| crystal | system | method | Bader charge on the reacting Ti atom in the transition state [e] | Bader charge on the reacting Ru atom in the transition state [e] | Bader charge on the reacting C atom in the transition state [e] |
|---|---|---|---|---|---|
| clean TiN(100) | reaction Ru(tmm)(CO)3 → Ru(tmm)(CO)2* + CO* (Ru(tmm)(CO)3 = tricarbonyl(trimethylenemethane)ruthenium) at a full inhibitor layer of ethanol (bound by EtOH → C2H5O* + ½ H2; 6.7 per nm²), 1.78 nm² cell | r²SCAN+rVV10 | 1.87 | 0.84 | 1.22 |